Calculations on the reaction 1/2 I2(g) → I(surface) on (010) surface of NiSi (indexed in Pnma with b as the shortest axis), initially clean, following adsorption of 3.5 iodine atoms per nm² (periodic surface cell, 1.13 nm² in area) with r2SCAN+rVV10 (remark: not checked against measurements; a rebuilt layer, which a real surface needn't reach; the starting surface has a lower form) yield a mean reaction energy (from zero up to this coverage) of -1.73 eV and a mean reaction energy (from 0.9 per nm² up to this coverage) of -1.70 eV.
Calculations on the reaction OH(surface) + 1/2 Cl2(g) → Cl(surface) + 1/2 O2(g) + 1/2 H2(g) on hydroxylated anatase TiO2(001), with 4.7 terminal OH per nm², after replacing 3.1 OH per nm² by Cl (periodic surface cell, 1.28 nm² in area) with RPBE//r2SCAN+rVV10 (remark: not checked against measurements) yield a mean reaction energy (from zero up to this coverage) of 1.45 eV.